m-ZrO2, silver dopant on a zirconium site, charge 0, spin 1/2, about C1 symmetry, nucleus: Zr with 7 O at 2.05 to 2.29 Å, 2.12 Å from the atom with the most spin by PBEsol on HSE06 geometries (remark: a lower, rearranged state exists; the isotropic part lacks core polarization) → axial ⁹¹Zr hyperfine coupling b (A∥ = a + 2b) 0.41 MHz